| formula | symmetry | case | theory | result |
|---|---|---|---|---|
| ScCaGe₂ | No. 38 | fixed YScGe₂ cell | DFT (r2SCAN) | DOS near EF (about ±0.2 eV) 0.574 states/eV per atom; mean Fermi velocity ⟨vF⟩ 3.690 10⁵ m/s; orientationally averaged unscreened plasma frequency 3.373 eV; orientationally averaged ρλ figure of merit 18.21 10⁻¹⁶ Ω m² |
| Al₃Ga₂InSb₆ | No. 156 | under biaxial strain of -1% in the (112̄0) plane | DFT-LDA | volume per atom 28.6 Å3/atom |